{"formula": "Ti2MnPt", "sg": "P4/mmm", "xc": "PBEsol with spin–orbit coupling", "plasma energy ħω_p along a [eV]": 4.5, "c-axis plasma frequency [eV]": 3.4}
{"formula": "ScNH₃Br₃", "sg": "P-1", "xc": "r²SCAN and r²SCAN+rVV10", "frequency of the highest polar LO mode [1/cm]": 3494}
{"formula": "Al₂BeSiN₄", "sg": "I-42m", "case": "conduction electrons", "xc": "HSE06 with spin–orbit coupling", "thermopower at 600 K for a doping level of 1e+18 cm⁻³ [uV/K]": -476, "thermopower at 600 K for a doping level of 1e+19 cm⁻³ [uV/K]": -284, "thermopower at 600 K for a doping level of 1e+20 cm⁻³ [uV/K]": -139}
{"formula": "MgFeScO4", "sg": "Imma", "case": "at 600 K", "xc": "r²SCAN+U", "phononic part of the thermal conductivity [W/(m K)]": 11, "kL (no isotope scattering) [W/(m K)]": 11, "lattice thermal conductivity κL for 100 nm grains [W/(m K)]": 6.9, "lattice heat diffusivity [mm²/s]": 3.2, "isochoric heat capacity Cv [MJ/(m³ K)]": 3.44, "heat-capacity-weighted mean anharmonic linewidth relative to frequency (%)": 2.4}
{"formula": "IrSi₃As₂", "sg": "P1", "xc": "r2SCAN", "phonon free energy Fph(50 K) [meV per atom]": 48, "phonon free energy Fph(100 K) [meV per atom]": 46, "phonon free energy Fph(200 K) [meV per atom]": 34, "phonon free energy Fph(298 K) [meV per atom]": 13, "phonon free energy Fph(600 K) [meV per atom]": -91, "phonon free energy Fph(1000 K) [meV per atom]": -287}
{"formula": "ordered Sr₀.₈Ca₀.₂O", "sg": "I4/m", "xc": "r2SCAN", "upper limit of the phonon spectrum [1/cm]": 493, "highest LO phonon frequency at Γ [1/cm]": 493, "⟨ωph⟩ [1/cm]": 233, "θD (from mean phonon frequency) [K]": 447, "widest phononic band gap [1/cm]": 0, "vibrational zero-point energy [meV per atom]": 43.4}
{"formula": "DyCu4In", "sg": "F-43m", "case": "holes", "xc": "HSE06", "thermopower at 900 K for a doping level of 1e+18 cm⁻³ [uV/K]": 27, "thermopower at 900 K for a doping level of 1e+19 cm⁻³ [uV/K]": 31, "thermopower at 900 K for a doping level of 1e+20 cm⁻³ [uV/K]": 67, "thermopower at 900 K for a doping level of 1e+21 cm⁻³ [uV/K]": 152}
{"formula": "orthorhombic In₂Ba₂O₅", "xc": "r2SCAN", "RMS atomic displacement (Ba, a axis, 298 K) [Å]": 0.081, "u_rms(Ba) along b at 298 K [Å]": 0.091, "r.m.s. amplitude of thermal vibration of Ba along the c-axis at T = 298 K [Å]": 0.093, "RMS atomic displacement (In, a axis, 298 K) [Å]": 0.083, "u_rms(In) along b at 298 K [Å]": 0.076, "r.m.s. amplitude of thermal vibration of In along the c-axis at T = 298 K [Å]": 0.075}